Simulation summary

r²SCAN predicts that an O atom (bonded to 1 In, 1 Ga and 2 Zn; 2.99 Å from the defect) at an O vacancy holding one H (charge -1; as H on metal; the missing O was bonded to 2 In and 2 Zn; nearest metals Zn at 1.6 Å, Zn at 2.2 Å, In at 2.3 Å, In at 2.6 Å and Zn at 3.1 Å) in amorphous InGaZnO4 (remark: such values missed their lab check; a learned potential made the glass; it may ionize in a larger cell; metals trap two of the electrons, and in HSE06 such forms are almost never as stable as charge +1; includes a lasting rearrangement of the glass) has a ¹⁷O quadrupole coupling C_Q (eQV_zz/h) of -3.12 MHz and an electric-field-gradient (EFG) asymmetry η of 0.66.